DFT results

PBE perturbation theory for the electronic part and Born charges, with r²SCAN-D4 force constants predicts that TON-type SiO2 with 0 CH2 bridges has a static permittivity of 3.47.